## amorphous InGaO_x (In/Ga = 3/1), O atom (bonded to 3 In and 1 Ga; to 2 In and 2 Ga without the defect; 2.82 Å from the defect) at interstitial H (charge -1; as a hydroxyl; nearest metals Ga at 2.3 Å, In at 2.6 Å, In at 2.8 Å, Ga at 3.0 Å and In at 3.3 Å)
LAK on r²SCAN geometries results
remark: such values missed their lab check; a learned potential made the glass; the structure isn't a minimum in HSE06; it may ionize in a larger cell; metals trap two of the electrons, and in HSE06 such forms are almost never as stable as charge +1; includes a lasting rearrangement of the glass
C_Q(¹⁷O): -3.32 MHz

## zircon-type hafnium silicate, Be incorporated on the Si sublattice
r2SCAN meta-GGA results
remark: this charge state isn't settled
beryllium Bader net charge at a total defect charge of +1: 1.76 e

## amorphous InZnO_x (In/Zn = 1/5), Zn atom (bonded to 4 O at 1.89 to 2.06 Å), quenched, defect-free, sample ID 4
HSE06 on r²SCAN geometries results
remark: such values missed their lab check; a learned potential made the glass
C_Q (e²qQ/h) of ⁶⁷Zn: 31.8 MHz

## diamond cubic silicon [Fd$\bar{3}$m], Ga–Ni defect pair (Ga$_\text{Si}$–Ni$_\text{i}$), charge -1, atom: Si with 3 Si at 2.34 Å and 1 Ga at 2.39 Å, 2.4 Å from the defect
r²SCAN ΔSCF results
remark: such values missed their lab check; one k-point can split like atoms by about 0.3 eV; the frozen core may make Si's shifts 10 to 20% too large
Si 2p core-level shift relative to the perfect crystal: -0.72 eV
initial-state Si 2p binding-energy shift with respect to the pristine crystal: -0.66 eV
final-state relaxation contribution to the Si 2p BE shift from the perfect-lattice value: -0.06 eV

## oxidative addition reaction RhCl(PF3) + HF → RhHClF(PF3) in the gas phase
transition-state theory with Eckart tunneling on r²SCAN-D4//ωB97X-D3(BJ) results
remark: the same calculation in ωB97M-V missed its lab check on rates; needs a change of spin, so may be far slower; another path, which needs no crossing of spins, may set the rate; may be far slower at low pressure
log10 of the singlet-channel high-pressure limiting rate coefficient in cm³ molecule⁻¹ s⁻¹ at 100 °C: -11.2
log10 of the singlet-channel high-pressure limiting rate coefficient in cm³ molecule⁻¹ s⁻¹ at 200 °C: -11.6
log10 of the singlet-channel high-pressure limiting rate coefficient in cm³ molecule⁻¹ s⁻¹ at 300 °C: -11.8
log10 of the singlet-channel high-pressure limiting rate coefficient in cm³ molecule⁻¹ s⁻¹ at 400 °C: -12.0

## single Mg adatom at a close-packed step of V(110)
DFT (PBEsol) results
remark: the same calculation in r2SCAN+rVV10 missed its lab check on metal adatoms
adsorption energy of the adatom attached to the step from the lower terrace, free-atom reference (negative = bound): -2.522 eV

## 2H-aluminum nitride, Li–Ti defect pair (Li$_\text{Al}$–Ti$_\text{Al}$), charge +1, spin 1, about C1 symmetry, nucleus: N with 3 Al at 1.89 to 1.90 Å and 1 Li at 2.28 Å, 3.45 Å from the atom with the most spin
r²SCAN on HSE06 geometries results
remark: the ground state is unsure; in a test radical the isotropic part was over 25% off the all-electron value
isotropic part of the nitrogen-14 hyperfine tensor: 19.8 MHz
¹⁴N anisotropic hyperfine constant b (A∥ = a + 2b): 15.9 MHz

## NHMe2 adsorbed on the clean TaC (100) surface, non-dissociative adsorption, θ = 0.78 nm⁻²
r²SCAN+rVV10 results
surface distortion energy: 0.12 eV
adsorbate strain energy (distortion/interaction analysis): 0.03 eV
interaction energy between the deformed adsorbate and the deformed surface: -1.57 eV
nonlocal vdW term of the adsorption energy: -0.35 eV

## Ti(CH$_{3}$)Cl$_{3}$(ads) → Ti(CH$_{2}$)Cl$_{3}$(ads) + H(ads) on TiSi$_{2}$(111) (C54 phase, Si termination, I precoverage 5.9 nm⁻²), periodic surface cell of 1.36 square nanometres
r²SCAN+rVV10//rev-vdW-DF2 results
remark: the same calculation in rev-vdW-DF2 missed its lab check on clean surfaces' barriers; the layer has a lower arrangement that the search missed; the surface itself rearranges
energy of the activated complex relative to the reactant in the gas phase: 1.47 eV

## W(CO)6 adsorbed on bare InP(110), coverage 0.68 per nm², intact
ωB97M-V//r²SCAN+rVV10 results
remark: the same calculation in r2SCAN+rVV10 missed its lab check
electronic adsorption energy ΔE$_{ads}$, exothermic negative: -0.73 eV

## amorphous In-Ga oxide (In:Ga = 1:5), Ga atom (neighbours O at 1.85, 1.91, 1.92, 1.93 and 2.11 Å; nearest metal Ga at 2.82 Å; 4.23 Å from the defect) at an O vacancy (charge +1; the missing O was bonded to 1 In and 2 Ga; nearest metals In at 2.1 Å, Ga at 2.2 Å, Ga at 2.4 Å, Ga at 2.8 Å and Ga at 2.8 Å)
r2SCAN meta-GGA results
remark: a learned potential made the glass; this form is never the stable one in HSE06
s-projected atomic spin population (PAW sphere): 0.003 electrons
p-orbital spin population in the atom's PAW sphere: 0.001 electrons
d spin density integrated over the atom's PAW sphere: 0.001 electrons

## reaction RhCp(CO)2* → RhCp(CO)* + CO* on Rh(211) precovered with 1.7 (Cp) per nm², periodic surface cell of 1.78 square nanometres
harmonic transition-state theory on rev-vdW-DF2 results
remark: this method missed its lab check on clean surfaces' barriers; the layer rearranges into a higher form than its reference, and a lower one may exist; the search may have missed a lower arrangement of the layer; may be too fast, as any rise to the separated fragments isn't counted
decadic logarithm of the reactive sticking coefficient at 300 °C in the absence of blocking by the layer: 0.0

## ordered Hf$_{0.5}$Zr$_{0.5}$O$_{2}$ [Pc], La incorporated on the Hf sublattice, M$_{tot}$ = 3 μ_B at q = +2, M$_{tot}$ = 2 μ_B at q = +1
r2SCAN meta-GGA results
remark: the same atoms are lower as another defect; the spin is unsure; one charge would lose its carrier to a band; the host itself traps this carrier about as well; this method missed its lab check
(2+/+) double donor level above the valence band: -0.26 eV
(2+/+) double donor level below the conduction band: 4.72 eV

## intermediate no. 3 in the aqueous reaction of the HF$_{2}$⁻ anion that cleaves the In-O bond of InF$_{2}$(H$_{2}$O)-OIn(OH)$_{2}$(H$_{2}$O), an In$_{2}$O$_{3}$ cluster model, 3 further explicit waters, etchant at 1 mol/L, a path on which the metal first binds the new group; at this point: with the bond whole and a new group other than water on the metal
B3LYP-D4/C-PCM results
In–O(leaving group) distance: 2.385 Å

## single Zn adatom on clean TiC(100)
transition-state theory on rev-vdW-DF2 results
remark: the same calculation in r2SCAN+rVV10 missed its lab check on barriers; the prefactor is assumed, and may be tenfold off
single-path hopping rate in the most favorable direction at 25 °C: 1.9e+11 s⁻¹

## reaction CO$_{2}$* → CO* + O* on Mo(321) precovered with 9.0 CO per nm², periodic surface cell of 1.11 square nanometres
optB88-vdW//rev-vdW-DF2 results
remark: the same calculation in rev-vdW-DF2 missed its lab check on clean surfaces' barriers; the surface itself rearranges; the layer rearranges into a lower form than its reference; the layer rearranges into a higher form than its reference, and a lower one may exist; the layer has a lower arrangement that the search missed; the barrier may be far too high, as the path may not begin at the reactant's lowest pose; the search may have missed a lower arrangement of the layer
reverse barrier referenced to the products adsorbed separately: 1.23 eV

## bare Cu(110), band of the symmetric C-H stretch of CH3 bonded to N (2 modes per cell) at the reacting site after the step SiMe3(NMe2) → SiMe3* + NMe2*, 1.1 nm² cell
DFT (PBEsol) results
remark: not checked against measurements; the product may have lower forms
integrated IR absorption intensity per cell, polarised along the surface normal: 17 km/mol

## hydroxylated (001) face of anatase-phase TiO$_{2}$ bearing 4.7 terminal OH groups per square nanometer, surface Ti atom (bonded to 5 O, and to N of the adsorbate; 1.6 Å below the adsorbate-free surface's top heavy atom) beside intact adsorbed BuNH2, adsorbate coverage of 0.78 per nm²
PBEsol ΔSCF on r²SCAN+rVV10 geometries results
remark: the real surface's full reconstruction is left out; its calibration, in a metal, may not carry over; at best metastable, as a reacted form is lower; less sure for a transition metal in a compound
E$_{B}$(Ti 2p3/2) (adsorbate-free surface E$_{vac}$ = 0, calibrated to one experimental line): 462.91 eV

## clean (100) face of germanium with p(2×2)-ordered buckled dimers, band of the antisymmetric C-H stretch of CH3 bonded to C (7 modes per cell) at the reacting site after the step Hf(NEtMe)4 → Hf(NEtMe)3* + NEtMe*, slab model with a cell area of 1.3 nm²
rev-vdW-DF2 results
remark: not checked against measurements; the product may have lower forms
integrated IR absorption intensity per cell, polarised along the surface normal: 26 km/mol

## SiO$_{2}$(101) (α-cristobalite, 4.9 single silanols/nm²), band of the O-H stretch of weakly hydrogen-bonded OH bonded to Si (the lower in wavenumber of 2 such; 2 modes per cell) at the reacting site after the step O-H* + RuCpEt(CO)2 → O-Ru(C5H5)(CO)2* + C2H6, slab model with a cell area of 1.6 nm²
r²SCAN+rVV10 results
remark: such values missed their lab check in r2SCAN+rVV10; the product may have lower forms
minimum harmonic wavenumber among the band's modes: 3743 cm^-1
ω$_{harm}$ (highest mode of the band): 3753 cm^-1

## the gas-phase protolysis SiHCl3 + CH3C(O)OH → SiHCl2OC(CH3)(O) + HCl
ωB97X-D3(BJ) results
Si-O distance (new bond, first product): 1.67 Å
Mayer bond order (MBO) of the newly formed Si–O bond in the first product: 1.14
q$_{Hirshfeld}$(Si) in product 1: 0.41 e
new H–Cl bond length in the second product: 1.28 Å
BO_Mayer(H–Cl) of the new bond in product 2: 0.99

## O vacancy near the interface of a-Al$_{2}$O$_{3}$ on ML WSe$_{2}$, distance to interface 2 = 4.3 Å, in a-Al$_{2}$O$_{3}$, Al coordination number 3
HSE06+D3(BJ) results
remark: one site in one model; a metastable level; this method missed its lab check
trap energy above the valence band of 1L WSe$_{2}$, +1/0 transition: 1.27 eV
(+1/0) CTL below the CBM of monolayer WSe$_{2}$: 0.48 eV
defect level (+1/0) above E$_{V}$ of a-Al$_{2}$O$_{3}$: 3.55 eV
E$_{c}$ − E(+1/0), amorphous Al$_{2}$O$_{3}$: 1.89 eV

## V_O with added N near the a-SiO$_{2}$/a-InGaZnO$_{4}$ interface, within non-crystalline InGaZnO$_{4}$, 1.3 Å from interface no. 1
TASK results
remark: one site in one model; a metastable level in HSE06; the passivant doesn't stay bonded at the defect; includes a wider rearrangement of the stack; an unsure charge correction; the same calculation in HSE06 missed its lab check
defect level (+4/+3) above E$_{V}$ of a-InGaZnO$_{4}$: 1.46 eV

## monoclinic ZrO2 [P21/c], Se on O's site, charge +1, spin 1/2, on the O site with 3 Zr at a mean 2.09 Å, about C1 symmetry, nucleus: Zr with 6 O at 2.05 to 2.28 Å and 1 Se at 2.54 Å, 2.54 Å from the atom with the most spin
HSE06 hybrid DFT results
remark: this charge is never the stable one; the isotropic part is numerically unsure by about 3 MHz; the isotropic part lacks core polarization
a$_{iso}$(⁹¹Zr): -15.3 MHz